Calculated properties

With r²SCAN, we obtain for Ba₂Pd₆GeB (space group No. 166) a minimum Pd–B interatomic distance of 2.14 Å, a minimum Pd–Ge interatomic distance of 2.59 Å and a minimum Ba–Pd interatomic distance of 3.19 Å.

Calculations on Ce₃OsI₃ (space group No. 11) with r²SCAN+rVV10 yield an electron density-of-states effective mass of 4.0 m₀, an effective conduction band density of states (300 K) of 2e+20 per cm³, an energy offset of the next same-spin conduction band of 0.00 eV, an effective mass of holes of 11 m₀, a m*_DOS,h of 8.2 m₀ and an effective density of states in the valence band at 300 K of 5.9e+20 per cm³.

Calculations on TaIr₂Zn (space group No. 139) with r²SCAN yield an absorption cross section per particle volume (C_abs/V) for a small sphere immersed in water, 400 to 700 nm of 9.3 μm²/μm³ and an absorption cross section per particle volume (C_abs/V) for a small sphere immersed in water, 700 to 1350 nm of 3.1 μm²/μm³.

Calculations on Fe₃RhIr (space group No. 63) with r²SCAN yield a bare plasma frequency ωpl of 5.24 eV, a root-mean-square Fermi velocity of 4.30 ×10⁵ m/s, an interconnect figure of merit ρλ of 10.9 ×10⁻¹⁶ Ω m², a plasma frequency along the direction where it is lowest of 5.10 eV, a maximum Drude plasma frequency of 5.32 eV and a resistivity scaling figure of merit ρλ for the best axis of 10.4 ×10⁻¹⁶ Ω m².